Calculated properties

## tetragonal CuGaSn in P4/nmm
DFT-HSE06 results
remark: doubtful: it includes the strain energy of another functional's geometry
formation energy per atom: 0.02 eV/atom

## trigonal RbCu3SSe in P3m1
PET-OMAD-S (machine-learned potential) results
average volume per atom: 25.4 Å³ per atom

## orthorhombic HgPb2Sn2Te5 in Imm2
HSE12 results
average volume per atom: 32.5 Å³ per atom

## In2Ga3AlN6 in P3m1
GFN1-xTB (tight binding) results
remark: without LO-TO splitting
highest-frequency Γ mode without LO–TO splitting: 545 cm-1